Computed values

Compound	Symmetry	Case	Theory	Remark	Result	expt.
GeSiO4	Cmmm	(001) plane strained biaxially by +1%	GGA-PBEsol	-	a-axis length 6.123 Å; unit-cell parameter b 6.191 Å; c-axis lattice parameter 2.770 Å; density ρ 5.211 g/cm³; average nearest-neighbor distance 1.816 Å; minimum distance from O to its nearest neighbors 1.797 Å	-
GaAl2N3	P3m1	(0001) plane strained biaxially by +0.5%	GGA-PBE	-	cell volume per atom 11.1 Å³ per atom	-
FeCl2	-	sheet	WC	-	work function Φ 5.37 eV	-
Hf2ZrTiO8	P-42m	-	HSE03	-	computed band gap 4.77 eV	-
NbCrCSi	P4/mmm	-	LDA (VWN)	-	net magnetic moment μ 0.36 μB/atom	-
InAlBi2	P-4m2	(001) plane strained biaxially by +2.4%, remaining dimensions unchanged	revPBE	-	ΔE vs. the undeformed cell 8.663 meV/atom; average in-plane normal stress (+ tensile, − compressive) 1.569 GPa	-
Sn2GeSi5	Cm	-	PET-OMat-S (machine-learned potential)	-	cell volume per atom 24.2 Å³ per atom	-
InN	-	-	PET-MAD-S 1.6 (machine-learned potential)	-	ΔHf -0.13 eV/atom	formation enthalpy -4.8 kcal/mol, or -0.104 eV/atom (298 K)
orthorhombic LiInSe2	-	-	rSCAN	doubtful: it includes the strain energy of another functional's geometry	ΔHf -1.04 eV/atom	-
LaAlInN3	P3m1	-	GGA-PBEsol	-	computed Eg (direct) 0.639 eV	-
IrPt2NiSi4	Pm	-	GGA-PBE	-	cell volume per atom 14.4 Å³ per atom	-
TiSiO4	C2/m	uniaxially strained by +1.5% along [010]	r²SCAN	-	effective mass of electrons 1.33 m₀	-